{"formula": "InP", "sg": "F-43m", "case": "interstitial Be at the P core of the 90° Shockley partial, Burgers vector 1/6⟨112⟩, line along ⟨110⟩, glide plane (111), core structure: glide set, with the double-period reconstruction, one defect per 16.7 Å of line", "xc": "DFT (r2SCAN)", "remark": "this method missed its lab check in Si", "defect–dislocation interaction energy, attraction counted as positive, Fermi energy 0.49 eV above the valence band edge [eV]": 1.23, "defect–dislocation interaction energy, attraction counted as positive, Fermi energy 1.03 eV above the valence band edge [eV]": 3.36}
{"formula": "SiC", "sg": "F-43m", "case": "P on Si's site at the C core of the Lomer edge dislocation, Burgers vector 1/2⟨110⟩, line along ⟨110⟩, glide plane (001), core structure: 5/7 ring, one defect per 12.3 Å of line", "xc": "HSE06 on r2SCAN geometries", "remark": "the same calculation in r2SCAN missed its lab check in Si; the crystal between the cell's cores is strongly sheared", "defect–dislocation interaction energy, attraction counted as positive, Fermi energy 0.34 eV above the valence band edge [eV]": 0.69, "defect–dislocation interaction energy, attraction counted as positive, Fermi energy 2.18 eV above the valence band edge [eV]": 0.69}
{"formula": "Si", "sg": "Fd3̄m", "case": "Si-site Al at a perfect (undissociated) screw dislocation, Burgers vector 1/2⟨110⟩, line along ⟨110⟩, core structure: glide set, reconstructed with a double period, one defect per 15.4 Å of line", "xc": "dielectric-dependent r2SCAN hybrid on r2SCAN geometries", "remark": "the same calculation in r2SCAN missed its lab check", "defect–dislocation binding energy for q = -1, positive for attraction [eV]": 0.36}
{"formula": "GaAs", "sg": "F4̄3m", "case": "Ni_Ga at the As-core Lomer edge dislocation, Burgers vector 1/2⟨110⟩, line along ⟨110⟩, glide plane (001), core structure: 5/7 ring, one defect per 16.0 Å of line", "xc": "HSE06 on r2SCAN geometries", "remark": "the same calculation in r2SCAN missed its lab check in Si; may be much too strong, as the cell's other dislocations add to the shear; includes the potential of a charged line, which depends on the cell; the crystal between the cell's cores is strongly sheared", "defect–dislocation binding energy for q = -1, positive for attraction [eV]": 0.80}
{"formula": "Ta", "sg": "Im3̄m", "case": "iridium replacing tantalum at the 71-degree mixed (1/2)⟨111⟩ dislocation, slip vector 1/2⟨111⟩ on (110), line sense along ⟨111⟩, one defect per 8.5 Å of dislocation length", "xc": "RPBE on PBEsol geometries", "remark": "the same calculation in r2SCAN missed its lab check", "dislocation binding energy Eb (Eb > 0 means attraction) [eV]": 0.33}
{"formula": "C", "sg": "Fd-3m", "case": "interstitial Li at the Lomer edge dislocation, Burgers vector 1/2⟨110⟩, line along ⟨110⟩, glide plane (001), core structure: 5/7 ring, one defect per 10.1 Å of line", "xc": "HSE06 on r2SCAN geometries", "remark": "the same calculation in r2SCAN missed its lab check in Si; the crystal between the cell's cores is strongly sheared", "defect–dislocation interaction energy, attraction counted as positive, Fermi energy 0.03 eV above the valence band edge [eV]": 3.31, "defect–dislocation interaction energy, attraction counted as positive, Fermi energy 4.49 eV above the valence band edge [eV]": 6.80}
{"formula": "AlSb", "sg": "F4̄3m", "case": "Ge_Al substitutional defect at a 30° Shockley partial with Sb core, Burgers vector 1/6⟨112⟩, line along ⟨110⟩, glide plane (111), core structure: glide set, with its core atoms paired along the line, one defect per 17.5 Å of line", "xc": "HSE06 on r2SCAN geometries", "remark": "the same calculation in r2SCAN missed its lab check in Si; the core shifts or is rebuilt, so it depends on the defects' spacing; includes the potential of a charged line, which depends on the cell", "binding energy to the dislocation (positive = attractive) for a mid-gap Fermi level, charge state -1 at the core and +1 in the bulk [eV]": 0.24, "defect–dislocation binding energy for q = +1, positive for attraction [eV]": 0.02, "defect–dislocation binding energy for q = -1, positive for attraction [eV]": 1.13}
{"formula": "ZnS", "sg": "F4̄3m", "case": "S-site P at a perfect (undissociated) screw dislocation, Burgers vector 1/2⟨110⟩, line along ⟨110⟩, core structure: shuffle set, in the middle of a six-membered ring, one defect per 15.2 Å of line", "xc": "HSE06 on r2SCAN geometries", "remark": "the same calculation in r2SCAN missed its lab check in Si", "defect–dislocation interaction energy, attraction counted as positive, Fermi energy 0.13 eV above the valence band edge [eV]": 1.93, "defect–dislocation interaction energy, attraction counted as positive, Fermi energy 3.19 eV above the valence band edge [eV]": 0.13}
{"formula": "Nb", "sg": "Im3̄m", "case": "scandium replacing niobium at the 71-degree mixed (1/2)⟨111⟩ dislocation, slip vector 1/2⟨111⟩ on (110), line sense along ⟨111⟩, one defect per 8.5 Å of dislocation length", "xc": "r2SCAN on PBEsol geometries", "remark": "this method missed its lab check in other metals", "dislocation binding energy Eb (Eb > 0 means attraction) [eV]": 0.50}
{"formula": "AlP", "sg": "F4̄3m", "case": "fluorine interstitial at the Al-core 30-degree Shockley partial, Burgers vector 1/6⟨112⟩, line along ⟨110⟩, glide plane (111), core structure: glide set, with its core atoms paired along the line, one defect per 15.5 Å of line", "xc": "dielectric-dependent r2SCAN hybrid on r2SCAN geometries", "remark": "the same calculation in r2SCAN missed its lab check in Si; includes the potential of a charged line, which depends on the cell", "defect–dislocation binding energy for q = -1, positive for attraction [eV]": 0.21}
{"formula": "Ge", "sg": "Fd3̄m", "case": "Te_Ge at a Lomer edge dislocation, Burgers vector 1/2⟨110⟩, line along ⟨110⟩, glide plane (001), core structure: 5/7 ring, one defect per 16.1 Å of line", "xc": "DFT (r2SCAN)", "remark": "this method missed its lab check in Si; the crystal between the cell's cores is strongly sheared", "defect–dislocation binding energy for q = +1, positive for attraction [eV]": 1.11}
{"formula": "BP", "sg": "F4̄3m", "case": "P_B at the B core of the 30° Shockley partial dislocation, Burgers vector 1/6⟨112⟩, line along ⟨110⟩, glide plane (111), core structure: glide set, with its core atoms paired along the line, one defect per 12.8 Å of line", "xc": "HSE06 on r2SCAN geometries", "remark": "the same calculation in r2SCAN missed its lab check in Si", "defect–dislocation binding energy for q = 0, positive for attraction [eV]": 1.69}